According to DFT-PBEsol, S1 Sc6 Si1 Te4 (C2/m, monoclinic) has a volume per atom of 22.5 Å³ per atom.

According to DFT-PBEsol, Cs2 Na2 Se4 Zr1 (C222, orthorhombic) (remark: doubtful) has a CBM effective mass of 0.50 m0.